Calculated properties

Zr3FeSi3 [C2/m] / PBEsol / density of states within about 0.4 eV of the Fermi level 0.541 states/eV per atom
NbO [Pm3̄m, #221] / r2SCAN+SOC / density of states within about 0.4 eV of the Fermi level 0.365 states/eV per atom
Mn2AgAl3 [P4/mmm], neutral Ag-on-Al antisite (next to 4 Ag, 4 Al and 4 Mn), 24-atom cell / r2SCAN+rVV10 / density of states within about 0.4 eV of the Fermi level 0.440 states/eV per atom / spin polarisation near the Fermi level -18.52 % / net spin moment of the cell 21.64 μB / largest spin moment on one atom 2.936 μB
Ta₂VC₂Si [I4mm, #107], neutral antisite Si on the Ta sublattice (Si_Ta) (5-fold site), 30-atom cell / r²SCAN / density of states within about 0.4 eV of the Fermi level 0.355 states/eV per atom